{"compound": "OH-functionalized amorphous SiO₂ at 4.1 OH/nm²", "system": "etch step (*O)3SiF + HBr(g) → (*O)2SiBrF + *OH (HBr breaking the Si-O back bond), at the Si that starts bonded to F at 1.58, O at 1.60, O at 1.61 and O at 1.63 Å, whose 1.63 Å bond breaks, 1.45 nm² cell", "method": "transition-state theory on HSE06-D3(BJ)//r²SCAN+rVV10 with a ωB97M-V cluster correction", "remark": "r2SCAN+rVV10 missed its lab check on barriers; one patch of a glass that a learned potential made; one site of one small amorphous model; the reference surface relaxed to a lower form; the surface is metastable, as it has a lower form", "log10 reaction rate (s⁻¹ per free site, from gas, 1 Torr, 25 °C)": -16.7, "log10 reaction rate (s⁻¹ per free site, from gas, 1 Torr, 250 °C)": -8.5, "log10 reaction rate (s⁻¹ per free site, from gas, 1 Torr, 600 °C)": -4.0, "log10(k/s⁻¹) for barrier crossing from the adsorbed state at 25 °C": -12.1, "log10(k/s⁻¹) for barrier crossing from the adsorbed state at 250 °C": -1.9, "log10(k/s⁻¹) for barrier crossing from the adsorbed state at 600 °C": 3.4}